First-principles data

With r²SCAN+rVV10, we obtain for the reaction Si-O + HBr → Si-Br + H-O of one molecule with one Si-O bond in SiO2 with an amorphous structure (at one 1.63 Å bond picked for a low transition state, with the attacked Si bonded to 4 O, and the leaving O to 2 Si at an angle of 122° to the bond, in the product) (remark: a learned potential made the glass) a QTAIM charge of the attacked Si center of 3.13 e, a partial charge (Bader) on the leaving O of -1.47 e, a Bader charge q of the Br from the incoming molecule of -0.67 e and a q_Bader(transferred H) of 0.66 e.

With r²SCAN+rVV10, we obtain for the reaction Si-N + CH3OH → Si-OCH3 + H-N of one molecule with one Si-N bond in hydrogenated amorphous silicon carbonitride (a-SiCN:H, 39 at.% H, Si36N22C28H54 cell) (at one 1.75 Å bond picked for a low transition state, with the attacked Si bonded to 1 H and 3 N, and the leaving N to 3 Si at angles of 113° and 122° to the bond, at the transition state) (remark: the glass is a bond-switching model; the highest of 2 saddles) a QTAIM charge of the attacked Si center of 2.99 e, a partial charge (Bader) on the leaving N of -2.17 e, a Bader charge q of the O from the incoming molecule of -1.27 e and a q_Bader(transferred H) of 0.56 e.

With r²SCAN+rVV10, we obtain for the reaction Si-O + H2O → Si-OH + H-O of one molecule with one Si-O bond in porous low-k organosilicate glass (SiCOH) with two methyl groups per three Si atoms (simulated as Si27C18O45H54) (at one 1.62 Å bond picked as typical, with the attacked Si bonded to 3 O and 1 C, and the leaving O to 2 Si at an angle of 141° to the bond, in the product) (remark: the glass is a bond-switching model) a QTAIM charge of the attacked Si center of 3.14 e, a partial charge (Bader) on the leaving O of -1.47 e, a Bader charge q of the O from the incoming molecule of -1.44 e and a q_Bader(transferred H) of 0.65 e.

Calculations on the reaction Si-C + H2 → Si-H + H-C of one molecule with one Si-C bond in hydrogenated amorphous silicon carbide (a-SiC:H, 42 at.% H, Si40C44H60 cell) (at one 1.88 Å bond picked as typical, with the attacked Si bonded to 4 C, and the leaving C to 2 H and 2 Si at angles of 107°, 108° and 111° to the bond, at the transition state) with r²SCAN+rVV10 (remark: the glass is a bond-switching model; other bonds change too) yield a QTAIM charge of the attacked Si center of 2.73 e, a partial charge (Bader) on the leaving C of -1.14 e, a Bader charge on the attacking H atom of the molecule of -0.52 e and a q_Bader(transferred H) of 0.10 e.